Simulation summary

1. kesterite Cu₂ZnGeTe₄, under biaxial strain of -0.5% in the (001) plane: MACE-MPA-0 (machine-learned potential) lowest optical phonon at the zone centre (negative if imaginary) 53.39 cm⁻¹
2. ScSbO₄ (Cmmm, orthorhombic), [010] axis strained uniaxially by -0.8%: PBEsol lowest optical phonon at the zone centre (negative if imaginary) 110.0 cm⁻¹, mean lattice thermal conductivity at 300 K 31.54 W/(m K), mean lattice thermal conductivity at 300 K with a single isotope of each element 31.71 W/(m K)
3. NaHTe (P2₁/m, monoclinic): HSE06 (remark: doubtful: two programs disagree under PBEsol) lowest optical phonon at the zone centre (negative if imaginary) 34.10 cm⁻¹
4. BaSi2 (P4332), +1.2% biaxial strain in the (001) plane: PET-OMat-S (machine-learned potential) lowest optical phonon at the zone centre (negative if imaginary) 52.97 cm⁻¹
5. Hf2Pt2ZnHg (C2/m), +1.6% biaxial strain in the (001) plane, other dimensions held: r2SCAN lowest optical phonon at the zone centre (negative if imaginary) 48.71 cm⁻¹
6. Hg₄ZnSeTe₄ (R3m, rhombohedral): PBEsol lowest optical phonon at the zone centre (negative if imaginary) 16.56 cm⁻¹
7. V₅Zn (Cmmm, orthorhombic): r2SCAN lowest optical phonon at the zone centre (negative if imaginary) 131.8 cm⁻¹
8. TiNiSi₄ (R3̄m, rhombohedral), [112̄0] axis strained uniaxially by +0.75%: PBEsol lowest optical phonon at the zone centre (negative if imaginary) 153.4 cm⁻¹
9. GaAlB₂P₄ (Amm2, orthorhombic), under biaxial strain of -3% in the (001) plane: r2SCAN lowest optical phonon at the zone centre (negative if imaginary) 106.2 cm⁻¹
10. Cd₂Zn₆S₅Se₃ (P3m1, trigonal): r2SCAN lowest optical phonon at the zone centre (negative if imaginary) 21.09 cm⁻¹, mean lattice thermal conductivity at 300 K 5.003 W/(m K), lattice thermal conductivity across the c axis at 300 K 5.875 W/(m K), lattice thermal conductivity along the c axis at 300 K 3.258 W/(m K), mean lattice thermal conductivity at 300 K with a single isotope of each element 5.159 W/(m K)
11. PdTl₂F₆ (Fm3̄m, cubic), [110] axis strained uniaxially by -2.25%: r2SCAN lowest optical phonon at the zone centre (negative if imaginary) 43.61 cm⁻¹, mean electronic relative permittivity 2.999, long-wavelength refractive index (mean over directions) 1.732
12. tetragonal rutile stannic oxide, -3% [001] uniaxial strain, lateral dimensions fixed: PBEsol lowest optical phonon at the zone centre (negative if imaginary) 69.83 cm⁻¹
13. AlB₃P₂Sb₂ (Cmm2, orthorhombic): PBEsol lowest optical phonon at the zone centre (negative if imaginary) 97.96 cm⁻¹
14. InGaSSe₂ (Cc, monoclinic), -1.5% (010) biaxial strain, out-of-plane dimension fixed: PBEsol lowest optical phonon at the zone centre (negative if imaginary) 45.92 cm⁻¹
15. HfRuRhGa (F4̄3m, cubic): r2SCAN lowest optical phonon at the zone centre (negative if imaginary) 174.3 cm⁻¹
16. FrGaO2 (I-42d): PBEsol lowest optical phonon at the zone centre (negative if imaginary) 61.31 cm⁻¹, mean electronic relative permittivity 3.914, long-wavelength refractive index (mean over directions) 1.978, birefringence (extraordinary less ordinary index) -0.019